Computed values

ωB97X-D3(BJ) run on gas-phase proton-transfer reaction Sc(OH)2Cl + H2O → Sc(OH)3 + HCl (remark: a structure keeps a stray imaginary mode) finished: r_Sc–O (new bond in product 1) = 1.88 Å, BO_Mayer(Sc–O) of the new bond in product 1 = 0.91, Sc Hirshfeld charge (first product) = 0.85 e